When the surface reaction (CH3)3CNH2_ads → CH3C(CH2)(CH3)NH2_ads + H_ads on Ru(0001) with 4.9 × 10¹⁴ cm⁻² of preadsorbed C2H5 (simulation cell of 1.02 nm² in the surface plane) is calculated with harmonic transition-state theory on RPBE//rev-vdW-DF2 (remark: the layer rearranges into a higher form than its reference, and a lower one may exist; the layer has a lower arrangement that the search missed; the search may have missed a lower arrangement of the layer; may be too fast, as any rise to the separated fragments isn't counted; the reactant is unbound in this method, so this means little), the log10(kf/s⁻¹) at 200 °C is 2.6, the log10(kf/s⁻¹) at 300 °C is 4.3 and the log10(kf/s⁻¹) at 400 °C is 5.5.
When the H-transfer step from adsorbed CH3C(O)O to the Ir(100) surface, CH3C(O)O* → CH2C(O)O* + H* is calculated with harmonic transition-state theory on rev-vdW-DF2 (remark: this method missed its lab check on barriers), the log10(kf/s⁻¹) at 200 °C is 3.3, the log10(kf/s⁻¹) at 300 °C is 4.8, the log10(kf/s⁻¹) at 400 °C is 5.8 and the common logarithm of the rate constant of the back reaction in s⁻¹ per site, at 300 °C and unit coverages is 4.4.
When the elementary step Rh(CH2CHCHCH2)* + O* → Rh(CH2CHCHCH)* + OH* on Rh(100) is calculated with harmonic transition-state theory on optB88-vdW//rev-vdW-DF2 (remark: the same calculation in rev-vdW-DF2 missed its lab check on barriers), the lg(kf/s⁻¹) at 200 °C, site-normalised, unit coverages is -0.3, the lg(kf/s⁻¹) at 300 °C, site-normalised, unit coverages is 1.9, the lg(kf/s⁻¹) at 400 °C, site-normalised, unit coverages is 3.5 and the common logarithm of the rate constant of the back reaction in s⁻¹ per site, at 300 °C and unit coverages is 1.7.
We ran harmonic transition-state theory on optB88-vdW//rev-vdW-DF2 on H transfer to the surface, Mo((CH3)3CN)2(N(CH3)2)2* → Mo(CH3C(CH2)(CH3)N)((CH3)3CN)(N(CH3)2)2* + H*, on the (321) surface of molybdenum carrying 9.0 preadsorbed NH per nm² (simulation cell of 1.67 nm² in the surface plane) (remark: the same calculation in rev-vdW-DF2 missed its lab check on clean surfaces' barriers; the layer rearranges into a higher form than its reference, and a lower one may exist; it may split as it lands; the barrier may be far too high, as the path may not begin at the reactant's lowest pose; the search may have missed a lower arrangement of the layer; may be too fast, as any rise to the separated fragments isn't counted) and found that its log10(kf/s⁻¹) at 200 °C is -6.8, its log10(kf/s⁻¹) at 300 °C is -2.8 and its log10(kf/s⁻¹) at 400 °C is 0.0.